| Compound | Space group | Method | Remark | Result |
|---|---|---|---|---|
| LaY2O4I | P4/mmm | mBEEF | doubtful | orientationally averaged effective hole mass (harmonic average) 1.604 m_e |
| ScY3Ga2N6 | P3m1 | DFT (r2SCAN) | doubtful | orientationally averaged effective hole mass (harmonic average) 2.378 m_e |
| Ca3Zn3BiAs2H3 | R3 | PBEsol+D3 | - | orientationally averaged effective hole mass (harmonic average) 0.553 m_e |
| SiBiSe3 | R-3 | r2SCAN+D3(BJ) | - | orientationally averaged effective hole mass (harmonic average) 0.510 m_e |
| Ba4PbTe5 | I4/mmm | DFT (PBEsol) | - | orientationally averaged effective hole mass (harmonic average) 0.410 m_e; isotropic shear modulus μ (Hill approximation) 17.93 GPa; Young's modulus (Voigt–Reuss–Hill average) 45.68 GPa; stiffness matrix element C11 57.60 GPa; stiffness matrix element C12 34.95 GPa |
| YNbO4 | P2/c | optB86b-vdW | - | orientationally averaged effective hole mass (harmonic average) 1.780 m_e |
| Na2Al2SSe3 | C2 | r2SCAN+D3(BJ)-ATM | doubtful | orientationally averaged effective hole mass (harmonic average) 1.541 m_e |
| ScBiV2O8 | I-4m2 | DFT (r2SCAN) | - | orientationally averaged effective hole mass (harmonic average) 1.139 m_e; isotropic shear modulus μ (Hill approximation) 47.43 GPa; Young's modulus (Voigt–Reuss–Hill average) 127.8 GPa; ω_max(Γ) of the simulation cell 912.9 cm-1; mixing energy relative to BiVO4 and ScVO4 in the I41/amd structure 34.40 meV/atom; polycrystalline Poisson's ratio ν (Hill average) 0.347 |
| MgNi2O3 | C2/m | DFT (PBEsol) | doubtful | orientationally averaged effective hole mass (harmonic average) 2.122 m_e |
| Cs2KRbSeS | I2_12_12_1 | GAM | doubtful | orientationally averaged effective hole mass (harmonic average) 2.595 m_e |
| Cs2Rb2AuIBr2 | Cmmm | r2SCAN+D3(BJ) | doubtful | orientationally averaged effective hole mass (harmonic average) 1.618 m_e |
| RbKSe | F-43m | DFT-LDA | doubtful | orientationally averaged effective hole mass (harmonic average) 2.233 m_e |